* hexagonal ordered Mg0.5Zn0.5 in P63/mmc, #194, +2.4% uniaxial strain along [0001]: MACE-MPA-0 (machine-learned potential) ΔE vs. the undeformed cell 1.318 meV atom⁻¹, tension-positive uniaxial stress 0.959 GPa
* orthorhombic In3AlN2Sb2 in Cmm2, #35: rev-vdW-DF2 volume per atom 23.0 Å³/atom
* monoclinic Ga5AlSbAs5 in Pm, #6: GFN1-xTB (tight binding) volume per atom 24.4 Å³/atom
* ZrO2 in Pca21: PBE (remark: doubtful: it includes the strain energy of another functional's geometry) energy difference ΔE with respect to the P21/c phase 23.64 meV atom⁻¹
* orthorhombic TiSiO4 in Cmmm, #65, +4.5% uniaxial strain along [001]: revPBE volume per atom 9.7 Å³/atom
* cubic CsRbAgInCl6 in F-43m, #216: PBE (remark: doubtful: it includes the strain energy of another functional's geometry) heat of formation -1.40 eV/atom
* rhombohedral ZnGeN2 in R3m, #160: B3LYP computed electronic band gap 0.99 eV; vs lab value: ZnGeN2 (orthorhombic, Pna21): band gap = 3.3 eV
* trigonal TiSnSi2O8 in P3, #143, at 4 GPa: LAK CBM effective mass 1.10 mₑ